Computed values

C2TaZr3 in No. 164 | DFT-PBEsol | density of electronic states g(E) within roughly 0.4 eV on either side of the Fermi level 0.772 states/eV per atom